DFT results

| Formula | Case | Theory | Net spin on all the C atoms [electrons] | Net spin on all the S atoms [electrons] | Net spin on all the Si atoms [electrons] |
|---|---|---|---|---|---|
| 4H-carborundum | missing silicon atom neighboring substitutional sulfur on the carbon site, 4H polytype, q = 0, S = 1, C(h) and Si(h) sites, near-Cs | HSE06 | 1.90 | 0.02 | 0.08 |